First-principles data

Calculations on Au_As (6-fold site) in α-As2Te3 (1 of 12 replaced) with HSE06 (remark: doubtful: it includes the strain energy of another functional's geometry) yield a substitution energy of 0.8 eV.

With r2SCAN, we obtain for P_S in S2 Se5 Y5 in #12 (1 of 6 replaced) a substitution energy of 1.6 eV.

With LDA, we obtain for Hg_Al (4-fold site) in Sc-Ni-Al compound ScNiAl4 in #11 (1 of 16 replaced) (remark: doubtful: it includes the strain energy of another functional's geometry) a substitution energy of 0.9 eV.

Calculations on Si_Mn in G-phase MnAl12 (1 of 4 replaced) with r2SCAN (remark: doubtful) yield a substitution energy of 3.2 eV.